DFT results

Compound  Space group  Case  Method  Remark  Result
cubic lanthana  -  point defect Al_La, Wyckoff position 24d, coordinated by 6 O at an average distance of 2.45 Å  DD-RSH-CAM  a further charge may be stable  lowest stable charge state q -2 e
ordered Ga0.125Al0.875N  Cm, #8  point defect Au_Al, ordered alloy, Wyckoff position 2a, coordinated by 4 N at an average distance of 1.90 Å  DFT (r2SCAN)  -  nearest-neighbour Au–N distance, charge state -1 2.17 angstrom; displacement of Au from the lattice site in charge state -1 0.05 angstrom; nearest-neighbour Au–N distance, charge state -2 2.21 angstrom; displacement of Au from the lattice site in charge state -2 0.24 angstrom
bare 4H-SiC(11-20)  -  Br atom (bonded to Si of the surface) of reacted HBr (split into Br (on Si) and H (on C)), coverage 0.93 per nm²  HSE06 ΔSCF on r2SCAN+rVV10 geometries  not checked against measurements; other products may be lower  Br 3d5/2 binding energy minus that of Br bonded to H in gaseous HBr -3.23 eV
rutile titanium dioxide  -  point defect Co_Ti, charge 0, spin 1/2, about C1 symmetry, nucleus: O with 3 Ti at 1.92 to 2.01 Å, 4.05 Å from the atom with the most spin  hybrid DFT (HSE06)  a lower, rearranged state exists  oxygen-17 hyperfine interaction tensor eigenvalue closest to zero 0.10 MHz; ¹⁷O A-tensor eigenvalue of intermediate magnitude 0.10 MHz; ¹⁷O principal hyperfine coupling constant (largest in magnitude) -1.52 MHz; core-polarisation term of the isotropic ¹⁷O HFCC 0.33 MHz
cluster of 4 Sb atoms on a single layer of 1T-SnS2  -  lowest-energy non-flat-lying structure  r2SCAN+rVV10  -  shortest Sb-Sb distance in the cluster 2.82 angstrom; d_min(S_surf) 3.78 angstrom; Q_Bader of the cluster 0.12 e; μ_spin(cluster), Hirshfeld 0.0 μB; binding energy of the cluster to the surface, relative to the free cluster in the same frozen geometry (positive if bound) 0.49 eV
monoclinic hafnia  P2_1/c, #14  Si_Hf-Nb_Hf complex, charge 0, spin 1/2, about C1 symmetry, nucleus: Hf with 7 O at 2.06 to 2.24 Å, 3.42 Å from the atom with the most spin  DD-PBE0 on HSE06 geometries  hardly checked against measurements for such a metal; the isotropic part lacks core polarization  ¹⁷⁷Hf isotropic hyperfine parameter a_iso 20.3 MHz; dipolar ¹⁷⁷Hf hyperfine coupling constant T (A∥ = a_iso + 2T) -0.43 MHz
ordered Hf0.5Zr0.5O2  Pc, #7  point defect F_O, O site, CN = 1 Hf + 2 Zr, ⟨d⟩ = 2.11 Å, M = 0 μB (q = +1) and 1 μB (q = 0), metastable geometry for q = +1  DFT (r2SCAN)  such energies were too low in their lab check  vertical electron photoionization energy of the defect in charge state 0 0.81 eV
breakdown of Ir(CH2CH)(C2H4) already adsorbed on iridium (100) into Ir(C2H4)* and CH2CH*  -  -  rev-vdW-DF2  this method puts whole depositions too far uphill  ΔrE for separately adsorbed species -0.21 eV